Computed values

When TaCu (space group #11) is calculated with hybrid DFT (HSE06), the computed VBM–CBM gap is 0.00 eV.

We ran r2SCAN+rVV10 on ZrTiSSe3 (space group #6) (remark: doubtful: the gap is so narrow that the bands may be crossed or inverted) and found that its computed VBM–CBM gap is 0.06 eV.

When Ti3Sn2S3Se7 (space group P3m1) (on the lattice of Hf3Sn2S3Se7) is calculated with rev-vdW-DF2 (remark: doubtful: the gap is so narrow that the bands may be crossed or inverted), the computed VBM–CBM gap is 0.03 eV.

When CuCaAlSe3 (space group Cm) is calculated with hybrid DFT (HSE06), the computed VBM–CBM gap is 1.78 eV.

When AgHg2GaS2Se2 (space group Cm) is calculated with HSEsol, the computed VBM–CBM gap is 0.57 eV.

When HfPd (space group #129) (+1.5% biaxial strain in the (110) plane) is calculated with optB88-vdW, the computed VBM–CBM gap is 0.00 eV.

When CaC2-II is calculated with r2SCAN+SOC, the computed VBM–CBM gap is 2.19 eV.

When Li3NbO8 (space group #121) is calculated with DFT (r2SCAN), the computed VBM–CBM gap is 3.18 eV.

When NbCu3Al (space group #63) (+1.5% uniaxial strain along [001]) is calculated with HSE12, the computed VBM–CBM gap is 0.00 eV.

We ran hybrid DFT (HSE06) on BaZnGeS4 (space group P21/m) and found that its computed VBM–CBM gap is 3.07 eV.

When FeS6F2 (space group #2) (spins alternating (100) planes) is calculated with hybrid DFT (HSE06), the computed VBM–CBM gap is 2.51 eV.

We ran HSE12s on CoNi4 (space group I4/mmm) and found that its computed VBM–CBM gap is 0.00 eV.